With DFT-r2SCAN, we obtain for Cs4(O2)6Cl (Im-3) a mean Bader charge (Cs) of 0.91 e, a mean Bader charge (Cl) of -0.87 e and a mean Bader charge (O) of -0.23 e.
With DFT-r2SCAN, we obtain for BaSr(SeO₄)₂ (R-3) a mean Bader charge (Ba) of 1.70 e, a mean Bader charge (Sr) of 1.73 e, a mean Bader charge (Se) of 2.94 e and a mean Bader charge (O) of -1.16 e.
With DFT-r2SCAN, we obtain for Cu₃P₈S₆Cl₃ (Pnma) a mean Bader charge (Cu) of 0.55 e, a mean Bader charge (P) of 0.49 e, a mean Bader charge (S) of -0.60 e and a mean Bader charge (Cl) of -0.64 e.
With DFT-r2SCAN, we obtain for Sc₂GeTe (P6₃/mmc) a mean Bader charge (Sc) of 1.60 e, a mean Bader charge (Ge) of -1.91 e and a mean Bader charge (Te) of -1.29 e.
With r2SCAN+rVV10, we obtain for Ba₃YAs₃ (P2₁/c) a mean Bader charge (Ba) of 1.33 e, a mean Bader charge (Y) of 1.67 e and a mean Bader charge (As) of -1.88 e.
With DFT-r2SCAN, we obtain for Ba3AuIn3 (C2/m) a mean Bader charge (Ba) of 1.16 e, a mean Bader charge (Au) of -1.24 e and a mean Bader charge (In) of -0.75 e.
With DFT-r2SCAN, we obtain for ZrZnGe (Pnma) a mean Bader charge (Zr) of 1.34 e, a mean Bader charge (Zn) of -0.18 e and a mean Bader charge (Ge) of -1.15 e.
With DFT-r2SCAN, we obtain for ullmannite (NiSbS) a mean Bader charge (Ni) of 0.17 e, a mean Bader charge (Sb) of 0.64 e and a mean Bader charge (S) of -0.81 e.
With r2SCAN+rVV10, we obtain for C5H6O2S3Se (P21/c) a mean Bader charge (C) of -0.22 e, a mean Bader charge (H) of 0.12 e, a mean Bader charge (O) of -1.37 e, a mean Bader charge (Se) of -0.01 e and a mean Bader charge (S) of 1.05 e.
With DFT-r2SCAN, we obtain for α-Ta₅Si₃ a mean Bader charge (Ta) of 0.78 e and a mean Bader charge (Si) of -1.29 e.
With r2SCAN+rVV10, we obtain for Tl2TeI8 (C2/m) a mean Bader charge (Tl) of 0.62 e, a mean Bader charge (Te) of 0.91 e and a mean Bader charge (I) of -0.27 e.
Calculations on Hf₂CoCu (Fm-3m) with DFT-r2SCAN yield a mean Bader charge (Hf) of 1.33 e, a mean Bader charge (Co) of -1.46 e and a mean Bader charge (Cu) of -1.21 e.
With DFT-r2SCAN, we obtain for Pd₂TiSb (P4/mmm) a mean Bader charge (Pd) of -0.62 e, a mean Bader charge (Ti) of 1.44 e and a mean Bader charge (Sb) of -0.19 e.
With DFT-r2SCAN, we obtain for Sc₂PdGa (P4/mmm) a mean Bader charge (Sc) of 1.51 e, a mean Bader charge (Pd) of -1.69 e and a mean Bader charge (Ga) of -1.34 e.
With DFT-r2SCAN, we obtain for Ti₃MoPd (Cmcm) a mean Bader charge (Ti) of 0.94 e, a mean Bader charge (Mo) of -1.13 e and a mean Bader charge (Pd) of -1.70 e.
Calculations on ScZrIn₃ (P2₁/c) with DFT-r2SCAN yield a mean Bader charge (Sc) of 1.36 e, a mean Bader charge (Zr) of 0.93 e and a mean Bader charge (In) of -0.76 e.
Calculations on C15H14N2O (P-1) with r2SCAN+rVV10 yield a mean Bader charge (C) of 0.15 e, a mean Bader charge (H) of 0.11 e, a mean Bader charge (O) of -1.28 e and a mean Bader charge (N) of -1.26 e.
With r2SCAN+rVV10, we obtain for C₂₂H₂₀Mn₂N₄O₁₂P₂ (P-1) a mean Bader charge (N) of -1.35 e, a mean Bader charge (H) of 0.21 e, a mean Bader charge (Mn) of 1.57 e, a mean Bader charge (C) of 0.34 e, a mean Bader charge (P) of 3.87 e and a mean Bader charge (O) of -1.43 e.
With DFT-r2SCAN, we obtain for LaNi₅Si₃ (Cmcm) a mean Bader charge (La) of 1.58 e, a mean Bader charge (Ni) of -0.43 e and a mean Bader charge (Si) of 0.19 e.
With r2SCAN+rVV10, we obtain for C₁₀H₁₂N₂ (P2₁/c) a mean Bader charge (C) of 0.13 e, a mean Bader charge (H) of 0.12 e and a mean Bader charge (N) of -1.34 e.
With DFT-r2SCAN, we obtain for Ag₃Sc₂GeSe₆ (C2/m) a mean Bader charge (Ag) of 0.44 e, a mean Bader charge (Sc) of 1.80 e, a mean Bader charge (Ge) of 0.83 e and a mean Bader charge (Se) of -0.96 e.
With r2SCAN+rVV10, we obtain for C9H16DyNaO9 (P-1) a mean Bader charge (Na) of 0.90 e, a mean Bader charge (Dy) of 2.30 e, a mean Bader charge (H) of 0.09 e, a mean Bader charge (C) of 0.78 e and a mean Bader charge (O) of -1.29 e.
Calculations on Sr₂PdZn₃Sn₄ (P-4m2) with DFT-r2SCAN yield a mean Bader charge (Sr) of 1.41 e, a mean Bader charge (Pd) of -0.81 e, a mean Bader charge (Zn) of -0.17 e and a mean Bader charge (Sn) of -0.37 e.
Calculations on In₂O(TeO₃)₂ (C2/c) with DFT-r2SCAN yield a mean Bader charge (In) of 2.00 e, a mean Bader charge (Te) of 2.35 e and a mean Bader charge (O) of -1.24 e.
With r2SCAN+rVV10, we obtain for NaTmMgCl₆ (P-31c) a mean Bader charge (Na) of 0.89 e, a mean Bader charge (Tm) of 2.14 e, a mean Bader charge (Mg) of 1.74 e and a mean Bader charge (Cl) of -0.80 e.
With DFT-r2SCAN, we obtain for Rb₂Si₂O₅ (C2/c) a mean Bader charge (Rb) of 0.88 e, a mean Bader charge (Si) of 3.33 e and a mean Bader charge (O) of -1.68 e.
Calculations on BaPd₃Rh₄O₁₂ (Im-3) with DFT-r2SCAN yield a mean Bader charge (Ba) of 1.57 e, a mean Bader charge (Pd) of 1.16 e, a mean Bader charge (Rh) of 1.53 e and a mean Bader charge (O) of -0.93 e.
With DFT-r2SCAN, we obtain for CaCu₂SiSe₄ (I-42m) a mean Bader charge (Ca) of 1.53 e, a mean Bader charge (Cu) of 0.40 e, a mean Bader charge (Si) of 2.20 e and a mean Bader charge (Se) of -1.13 e.
With DFT-r2SCAN, we obtain for La₄Mg₃ (I4/mmm) a mean Bader charge (La) of 0.22 e and a mean Bader charge (Mg) of -0.29 e.
With DFT-r2SCAN, we obtain for SrPd₂Ga₂ (P4/nmm) a mean Bader charge (Sr) of 1.42 e, a mean Bader charge (Pd) of -0.91 e and a mean Bader charge (Ga) of 0.20 e.
With DFT-r2SCAN, we obtain for LaPtCuSi₂ (I-4m2) a mean Bader charge (La) of 1.56 e, a mean Bader charge (Pt) of -1.47 e, a mean Bader charge (Cu) of -0.11 e and a mean Bader charge (Si) of 0.01 e.
With DFT-r2SCAN, we obtain for Sr₂H₃F (Pmc2₁) a mean Bader charge (Sr) of 1.54 e, a mean Bader charge (H) of -0.73 e and a mean Bader charge (F) of -0.88 e.